a freestanding (001)-oriented monoclinic ZrO2 (P21/c) thin film with a thickness of 6 cation layers (bare 2×1 supercell of 54 Å² with 2 Dy substituting for Zr and 1 O vacancy, dopants in cation layer 2 from the surface) was studied in r2SCAN on r2SCAN+rVV10 geometries (remark: not checked against measurements; includes a lasting rearrangement of the host), where its incorporation energy per Dy dopant from C-type Dy2O3, with monoclinic ZrO2 as by-product equals -0.063 eV per Dy and its ΔE_vac(doped) − ΔE_vac(undoped) with ΔE_vac taken as dopant-side face minus far face equals -0.56 eV.